Computed values

[r²SCAN] monoclinic V₃Zn₄ in P2₁/m, #11: C44 = 84.5 GPa, C55 = 85.6 GPa, C66 = 45.6 GPa, C15 = 3.8 GPa, C25 = 20.9 GPa, C35 = -34.6 GPa